{"formula": "hexagonal URh₆Si₄", "sg": "P6̄m2, #187", "xc": "DFT-LDA", "depth of absorption at 30.4 nm by TDDFT [nm]": 15.0, "depth of absorption at 58.4 nm by TDDFT [nm]": 7.3, "reflectance at 30.4 nm by TDDFT [%]": 1.47, "reflectance at 58.4 nm by TDDFT [%]": 17.9}
{"formula": "cubic RhIr", "sg": "Fd3̄m, #227", "xc": "DFT (r2SCAN)", "depth of absorption at 30.4 nm by TDDFT [nm]": 13.6, "depth of absorption at 58.4 nm by TDDFT [nm]": 3.7, "reflectance at 30.4 nm by TDDFT [%]": 2.67, "reflectance at 58.4 nm by TDDFT [%]": 26.7}
{"formula": "monoclinic MgMnS₄", "sg": "P2₁/c, #14", "xc": "DFT-LDA", "depth of absorption at 30.4 nm by TDDFT [nm]": 138.9, "depth of absorption at 58.4 nm by TDDFT [nm]": 16.9, "reflectance at 30.4 nm by TDDFT [%]": 0.23, "reflectance at 58.4 nm by TDDFT [%]": 11.7, "depth of absorption at 30.4 nm over that at 58.4 nm": 8.2}
{"formula": "trigonal Cr₂N (dichromium nitride)", "sg": "P3̄1m, #162", "xc": "DFT-LDA", "depth of absorption at 30.4 nm by TDDFT [nm]": 25.0, "depth of absorption at 58.4 nm by TDDFT [nm]": 6.8, "reflectance at 30.4 nm by TDDFT [%]": 0.35, "reflectance at 58.4 nm by TDDFT [%]": 18.7}
{"formula": "trigonal SrRu₂O₆", "sg": "P3̄1m, #162", "xc": "DFT-LDA", "depth of absorption at 30.4 nm by TDDFT [nm]": 17.3, "depth of absorption at 58.4 nm by TDDFT [nm]": 9.7, "reflectance at 30.4 nm by TDDFT [%]": 1.21, "reflectance at 58.4 nm by TDDFT [%]": 5.4}
{"formula": "tetragonal Ac₅BiS₄", "sg": "I4/m, #87", "xc": "DFT-LDA", "depth of absorption at 30.4 nm by TDDFT [nm]": 69.0, "depth of absorption at 58.4 nm by TDDFT [nm]": 8.3, "reflectance at 30.4 nm by TDDFT [%]": 0.41, "reflectance at 58.4 nm by TDDFT [%]": 7.8, "depth of absorption at 30.4 nm over that at 58.4 nm": 8.3}
{"formula": "cubic HfIr₃B", "sg": "Pm3̄m, #221", "xc": "DFT (r2SCAN)", "depth of absorption at 30.4 nm by TDDFT [nm]": 8.3, "depth of absorption at 58.4 nm by TDDFT [nm]": 5.0, "reflectance at 30.4 nm by TDDFT [%]": 3.57, "reflectance at 58.4 nm by TDDFT [%]": 30.0}
{"formula": "rhombohedral MoB₂C", "sg": "R3̄m, #166", "xc": "DFT-LDA", "depth of absorption at 30.4 nm by TDDFT [nm]": 11.0, "depth of absorption at 58.4 nm by TDDFT [nm]": 6.4, "reflectance at 30.4 nm by TDDFT [%]": 1.44, "reflectance at 58.4 nm by TDDFT [%]": 26.7}
{"formula": "Li3VS4", "sg": "I-42m", "xc": "DFT (r2SCAN)", "depth of absorption at 30.4 nm by TDDFT [nm]": 328.9, "depth of absorption at 58.4 nm by TDDFT [nm]": 21.3, "reflectance at 30.4 nm by TDDFT [%]": 0.07, "reflectance at 58.4 nm by TDDFT [%]": 6.2, "depth of absorption at 30.4 nm over that at 58.4 nm": 15.4}
{"formula": "rhombohedral LiHCl₂", "sg": "R3̄m, #166", "xc": "DFT-LDA", "depth of absorption at 30.4 nm by TDDFT [nm]": 339.0, "depth of absorption at 58.4 nm by TDDFT [nm]": 12.0, "reflectance at 30.4 nm by TDDFT [%]": 0.24, "reflectance at 58.4 nm by TDDFT [%]": 8.7, "depth of absorption at 30.4 nm over that at 58.4 nm": 28.1}
{"formula": "thiospinel CuIr₂S₄", "xc": "DFT (r2SCAN)", "depth of absorption at 30.4 nm by TDDFT [nm]": 31.1, "depth of absorption at 58.4 nm by TDDFT [nm]": 8.7, "reflectance at 30.4 nm by TDDFT [%]": 0.68, "reflectance at 58.4 nm by TDDFT [%]": 18.5}
{"formula": "tetragonal TaOs₄", "sg": "I4/m, #87", "xc": "DFT-LDA", "depth of absorption at 30.4 nm by TDDFT [nm]": 11.6, "depth of absorption at 58.4 nm by TDDFT [nm]": 3.9, "reflectance at 30.4 nm by TDDFT [%]": 1.75, "reflectance at 58.4 nm by TDDFT [%]": 42.5}
{"formula": "orthorhombic HfMnB₄", "sg": "Cmmm, #65", "xc": "DFT-LDA", "depth of absorption at 30.4 nm by TDDFT [nm]": 12.9, "depth of absorption at 58.4 nm by TDDFT [nm]": 7.2, "reflectance at 30.4 nm by TDDFT [%]": 1.59, "reflectance at 58.4 nm by TDDFT [%]": 33.9}
{"formula": "cubic Al₂WN₄", "sg": "Fd3̄m, #227", "xc": "DFT (r2SCAN)", "depth of absorption at 30.4 nm by TDDFT [nm]": 29.8, "depth of absorption at 58.4 nm by TDDFT [nm]": 5.8, "reflectance at 30.4 nm by TDDFT [%]": 0.70, "reflectance at 58.4 nm by TDDFT [%]": 33.1}
{"formula": "tetragonal CsBCl₄", "sg": "I4₁/amd, #141", "xc": "DFT-LDA", "depth of absorption at 30.4 nm by TDDFT [nm]": 176.5, "depth of absorption at 58.4 nm by TDDFT [nm]": 11.1, "reflectance at 30.4 nm by TDDFT [%]": 0.35, "reflectance at 58.4 nm by TDDFT [%]": 7.8, "depth of absorption at 30.4 nm over that at 58.4 nm": 15.9}
{"formula": "cubic MgS (magnesium sulfide)", "sg": "F4̄3m, #216", "xc": "DFT-LDA", "depth of absorption at 30.4 nm by TDDFT [nm]": 515.2, "depth of absorption at 58.4 nm by TDDFT [nm]": 31.6, "reflectance at 30.4 nm by TDDFT [%]": 0.07, "reflectance at 58.4 nm by TDDFT [%]": 3.1, "depth of absorption at 30.4 nm over that at 58.4 nm": 16.3}